Simulation summary

## I-42d CuGaSe2(110)/P4mm BaTiO3(110) interface
r2SCAN+rVV10 with HSE06 band edges results
valence-band edge of the film above that of the substrate: 2.85 eV
conduction-band edge of the film above that of the substrate: 0.928 eV

## I41/amd Mo2N(001) on I41/amd Mg2NF(001)
r2SCAN+rVV10 results
d_min (film–substrate): 2.27 angstrom
interfacial dipole: 1.78 eV

## AuTeI in bilayer form
r2SCAN+rVV10 results
work of separation W_sep: 0.254 J/m^2
interlayer shear stiffness: 10.5 GPa/nm
spacing between the closest atomic planes of the two layers: 2.53 angstrom

## film of Fm-3m ZrB12(110) on Pnnm RuSb2(110)
r2SCAN+rVV10 results
remark: this method failed a lab check: work of separation
W_sep: 1.72 J/m^2

## Re on Si(110)
r²SCAN results
specific interface energy γ_i: 0.939 J/m^2

## PtNi7Si8 (P-1)
r²SCAN results
volume: 12.3 A^3/atom

## Ga0.8125Al0.1875N/Ga0.375Al0.625N heterojunction, pseudomorphic on Ga0.8125Al0.1875N(0001)
HSE06 + SOC results
conduction-band edge of the second layer above that of the first layer: 0.534 eV
computed energy gap of the first layer: 3.60 eV
computed energy gap of the second layer: 4.40 eV

## P4/nmm Ta2Se(001)/I4/mmm Ba2ZrO4(001) interface
r2SCAN+rVV10 with HSE06 band edges results
remark: this method failed a lab check: a barrier's change between two metals on one substrate
electron Schottky barrier: 3.04 eV
hole Schottky barrier: 1.57 eV

## ZrSi2 on InP(110)
r2SCAN with HSE06 band edges results
remark: this method failed a lab check: a barrier's change between two contacts on one III–V crystal; this method failed a lab check: a barrier's change between two nitrides or other such compounds on Si or Ge
electron Schottky barrier: -0.147 eV
hole Schottky barrier: 1.48 eV

## MgBr2/MoTe2 vdW heterojunction
r2SCAN+rVV10 results
adhesion energy: 11.8 meV/Å^2
interfacial distance: 3.73 angstrom
interfacial dipole: -0.110 eV

## Fm-3m TaN(100) on P63/mmc Mg(10-11), fit 3
r2SCAN+rVV10 results
W_sep: 1.66 J/m^2
d_min (film–substrate): 2.20 angstrom
work function difference (film minus the substrate): -0.814 eV

## I4/mmm Sr4As2O(001)/P-43m Cu3VSe4(100) interface
r2SCAN+rVV10 with HSE06 band edges results
valence-band edge of the film above that of the substrate: 0.994 eV
conduction-band edge of the film above that of the substrate: 1.05 eV

## InAlP2(110) contacted by Ti2AlC
r²SCAN results
specific interface energy γ_i: -0.267 J/m^2

## Fm-3m Ag(111)/P6_3mc MgTe(11-20) interface, coincidence cell 2
r2SCAN+rVV10 with HSE06 band edges results
remark: this method failed a lab check: a barrier's change between two metals on one substrate
electron Schottky barrier: 1.51 eV
hole Schottky barrier: 1.60 eV

## P6_3mc InN(0001)A/R-3m BaNiF6(11-20) interface
r2SCAN+rVV10 with HSE06 band edges results
valence-band edge of the film above that of the substrate: 2.71 eV
conduction-band edge of the film above that of the substrate: -0.586 eV

## film of R-3m Ba3V2O8(01-12) on R-3m NaLuS2(10-14)
r2SCAN+rVV10 results
W_sep: 0.863 J/m^2
d_min (film–substrate): 2.13 angstrom
interfacial dipole: -1.14 eV